Computed values

BaAu2Ga2(100) slab (space group I4/mmm, No. 139), d_slab = 4.5 Å
functional: r2SCAN
work function: 3.59 eV

SrIr2CuGa4(11-20) slab (space group R-3m, No. 166), d_slab = 6.3 Å
functional: PBEsol
work function: 4.14 eV

V2Sn(101) slab (space group I4/mmm, No. 139), d_slab = 12.1 Å
functional: PBEsol
work function: 3.51 eV

Ag8In(100) slab (space group I4/mmm, No. 139), d_slab = 17.3 Å
functional: r2SCAN+D3(BJ)-ATM
work function: 4.09 eV